DFT results

Ca3AsClBr2 [P4/mmm] by HLE16 => harmonic mean of the directional hole effective masses 0.567 m0
orthorhombic Ti2In [Cmcm, #63] by rev-vdW-DF2 => calculated E_g 0.00 eV